Computed values

Calculations on C on O's site in beta-Ga2O3 (C2/m) (charge -1, spin 1/2, on the O site with 3 Ga at a mean 1.87 Å, about Cs symmetry, nucleus: Ga with 1 C at 1.87 Å and 3 O at 1.87 to 1.91 Å, 1.87 Å from the atom with the most spin, mean of 2 alike) with PBEsol on HSE06 geometries yield a quadrupole coupling eQVzz/h of ⁶⁹Ga of -42.9 MHz and a net spin on the atom (in its Voronoi cell) of 0.017 electrons.
Calculations on Mg on Ga's site next to Mn on Ga's site in wurtzite GaN (P63mc) (charge 0, spin 3/2, about Cs symmetry, nucleus: Ga with 4 N at 1.94 to 1.98 Å, 3.18 Å from the atom with the most spin, mean of 2 alike) with r2SCAN on HSE06 geometries yield a quadrupole coupling eQVzz/h of ⁶⁹Ga of 11.0 MHz and a net spin on the atom (in its Voronoi cell) of 0.014 electrons.
Calculations on the Ga-N pair (Ga_Hf–N_O) in ordered Hf₀.₅Zr₀.₅O₂ (Pc, #7) (polar orthorhombic phase, Hf and Zr in alternate (001) planes, charge -1, spin 1/2, on the O site with 2 Hf and 1 Zr at a mean 2.11 Å, about C1 symmetry, nucleus: Ga with 1 N at 1.95 Å and 5 O at 2.00 to 2.15 Å, part of the defect, 1.95 Å from the atom with the most spin) with PBEsol on HSE06 geometries (remark: this charge is never the stable one) yield a quadrupole coupling eQVzz/h of ⁶⁹Ga of -25.8 MHz and a net spin on the atom (in its Voronoi cell) of -0.005 electrons.